* Ga4N3As (space group P3m1): r2SCAN+SOC density of states within about 0.2 eV of the Fermi level 0.086 states/eV per atom
* Ti$_3$Ta$_3$Si$_4$ (space group Amm2): AM05 density of states within about 0.2 eV of the Fermi level 0.333 states/eV per atom
* InPbTe (space group R$\bar{3}$m), fixed InGeTe cell: DFT (LDA) density of states within about 0.2 eV of the Fermi level 0.197 states/eV per atom
* SrIr$_5$ (space group P6/mmm): DFT-r2SCAN density of states within about 0.2 eV of the Fermi level 1.315 states/eV per atom, Drude plasma energy (mean over directions) 5.441 eV, Drude plasma energy (in the basal plane) 4.720 eV, Drude plasma energy (along c) 6.653 eV, resistivity times mean free path, ρλ (mean over directions) 6.923 10⁻¹⁶ Ω m², resistivity times mean free path, ρλ (along c) 5.056 10⁻¹⁶ Ω m²
* Ti2N (space group P63/mmc): HSE12s+SOC density of states within about 0.2 eV of the Fermi level 0.701 states/eV per atom
* Ga5NSb4 (space group Cm): optB88-vdW density of states within about 0.2 eV of the Fermi level 0.089 states/eV per atom
* CaIrPtO$_6$ (space group P312): DFT-PBEsol density of states within about 0.2 eV of the Fermi level 0.270 states/eV per atom, spin polarisation near the Fermi level -7.11 %, largest spin moment on one atom 1.031 μB
* PdSi$_2$P$_3$ (space group Imm2): DFT-HSE06 density of states within about 0.2 eV of the Fermi level 0.092 states/eV per atom
* LaNiZnGe2 (space group I-4m2): HISS+SOC density of states within about 0.2 eV of the Fermi level 0.200 states/eV per atom
* ZnAg (space group P4/nmm): r2SCAN+D4 density of states within about 0.2 eV of the Fermi level 0.244 states/eV per atom
* WTa$_2$Al (space group P4$_2$/mmc): r2SCAN-L density of states within about 0.2 eV of the Fermi level 1.218 states/eV per atom
* ZrZnBi (space group I4/mmm): DFT-HSE06 density of states within about 0.2 eV of the Fermi level 0.422 states/eV per atom, shear modulus (Hill average) 38.27 GPa, Young's modulus (Hill average) 96.93 GPa, elastic constant C11 99.30 GPa, elastic constant C12 52.53 GPa, elastic constant C13 45.43 GPa
* Pd$_2$Tl$_3$ (space group P$\bar{3}$m1), biaxial ε$_∥$ = -2.4%, (10$\bar{1}$0) plane: DFT-HSE06 density of states within about 0.2 eV of the Fermi level 0.236 states/eV per atom, energy relative to the unstrained cell 7.920 meV/atom, mean in-plane stress, positive in tension -2.496 GPa
* MgNi2Cu3 (space group P6/mmm): AM05 density of states within about 0.2 eV of the Fermi level 0.508 states/eV per atom
* Nb$_2$Pb (space group I4/mmm): DFT-HSE06 density of states within about 0.2 eV of the Fermi level 0.303 states/eV per atom, mean Fermi velocity 5.341 10⁵ m/s, shear modulus (Hill average) 82.51 GPa, Young's modulus (Hill average) 210.7 GPa, elastic constant C11 249.2 GPa, elastic constant C12 119.7 GPa
* V$_3$C$_2$N (space group Immm), biaxial ε$_∥$ = +1%, (001) plane: DFT-PBEsol density of states within about 0.2 eV of the Fermi level 0.622 states/eV per atom, energy relative to the unstrained cell 3.540 meV/atom, mean in-plane stress, positive in tension 6.555 GPa